Computed values

DFT-PBEsol predicts that orthorhombic BaSi$_{2}$ (uniaxial strain ε = -2% along [010]) (remark: doubtful) has a static k value of 20.

DFT-PBEsol gives RbScGeCl6 [P312] (-1.5% biaxial strain in the (10-10) plane) (remark: without LO-TO splitting) a top zone-centre optical mode of 306 cm⁻¹.

DFT-PBEsol gives Ag3CuAl4 [P4/mmm] an average volume per atom of 15 A^3/atom.

DFT-r2SCAN predicts that Rb$_{2}$NaLiS$_{2}$ [P$\bar{4}$m2, No. 115] (in the unit cell of K$_{2}$NaLiS$_{2}$) has a computed energy gap of 3.6 eV.

PET-MAD-S 1.6 (machine-learned potential) predicts that In$_{3}$NPSb [P3m1, No. 156] has an average volume per atom of 25 A^3/atom.

DFT-HSE06 gives CuSiAsS [R3m] a computed direct band gap of 1.326 eV and a harmonic average of the effective mass of holes over crystal directions of 0.374 m₀.

DFT-HSE06 predicts that Sc$_{2}$AlN$_{3}$ [Immm, No. 71] (under 5 GPa pressure) has a computed direct band gap of 2.841 eV.

DFT-PBEsol gives CdHg$_{3}$ZnS$_{5}$ [R3m, No. 160] an elastic modulus C$_{44}$ of 16.02 GPa, a Hill-averaged Poisson ratio of 0.370, a polycrystalline longitudinal elastic wave velocity v$_{l}$ of 3.642 km/s, a shear sound speed (polycrystalline) of 1.655 km/s and a Debye temperature derived from elastic moduli of 192.7 K.